DFT results

* kesterite AZTS: r2SCAN+rVV10 elongation of the Wulff shape 1.14, degree of flatness of the equilibrium particle shape 1, area-averaged γ of the equilibrium crystal shape (ECS) 0.57 J m-2, formation energy ΔE$_{f}$ for a 5 nm crystallite -0.379 eV atom⁻¹, Wulff shape sphericity Ψ 0.91, A({001})/A$_{total}$ from the Wulff construction 0.0 %
* SrGe$_{4}$O$_{9}$ (space group P321, no. 150): r²SCAN elongation of the Wulff shape 1, degree of flatness of the equilibrium particle shape 1.39, percentage of total facet area from the dominant form in the equilibrium morphology 83 %, area-averaged γ of the equilibrium crystal shape (ECS) 0.913 J m-2, formation energy ΔE$_{f}$ for a 5 nm crystallite -1.979 eV atom⁻¹, Wulff shape sphericity Ψ 0.90